1. In2V2O7 (space group C2/m): r2SCAN+U enthalpy of formation -2.20 eV per atom